First-principles data

Ta3V3B4 [#10], neutral tantalum-site vacancy (12-fold site), 30-atom cell, μi = μi(pure element) | DFT (PBEsol) | formation energy 3.58 eV
ThIrGa [#157] | DFT-LDA | electronic density of states near the Fermi level (within about 0.4 eV) 0.637 states/eV per atom
TiTaNbSi6 [#3] | DFT (r2SCAN) | unit cell dimension a 4.769 Å | cell parameter along the b axis 6.563 Å | lattice constant c 4.752 Å | ρ 6.313 g/cm^3 | mean nearest-neighbour (NN) spacing 2.560 Å | mean Nb–neighbor distance (10 nearest neighbors) 2.694 Å
wurtzite magnesium telluride, (10-10) face, 4.0 Å slab | DFT (PBE) | mean nearest-neighbour (NN) spacing 2.740 Å | height difference between the highest and lowest nuclei in the film 1.972 Å | shortest interatomic distance 2.740 Å
Pt2SSeTe2 [P3m1], (11-20) surface, 5.8 Å film | PET-OMat-S (machine-learned potential) | surface energy per unit area 0.67 J/m^2
Si2CGe [#160], arsenic atom occupying a carbon lattice site, on 1 of 7 sublattice sites | PW91 (remark: doubtful: it includes the strain energy of another functional's geometry) | substitution energy -1.02 eV
cubic lanthanum dihydride, (311) face, 10.1 Å slab | WC | surface energy per unit area 1.39 J/m^2
Ca6AuMg [#12], (100) face, 11.8 Å slab | DFT (PBE) | WF 2.77 eV
rutile germanium oxide, (101) face, 4.8 Å slab | MACE-MPA-0+D3(BJ) (machine-learned potential) | surface energy per unit area 1.25 J/m^2
Y2HfSiO7 [#8] | DFT (PBEsol) | mean atomic volume 14.4 Å³/atom
TaWS4 [P1] | optB88-vdW | electronic density of states near the Fermi level (within about 0.4 eV) 0.397 states/eV per atom
Sr4MoWCr2O12 [#139] | SCAN (remark: not the ground state; doubtful: the cell and its end members may not have kept one structure) | energy relative to the composition-weighted average of Sr2MoCrO6 and Sr2WCrO6 in their P4/mmm forms -9.160 meV/atom
Cu [Fm-3m], neutral C interstitial, 27-atom cell | DFT (PBEsol) | largest atomic shift in the host crystal 0.106 Å
arsenic(III) selenide [#166], 2D sheet, 1-layer | r²SCAN+rVV10 | EA 4.52 eV
TaNb2N3 [#187] | DFT (PBE) | unit cell dimension a 2.957 Å | lattice constant c 8.666 Å
TaNbC2 [#123] | DFT (r2SCAN) | unit cell dimension a 3.163 Å | lattice constant c 4.474 Å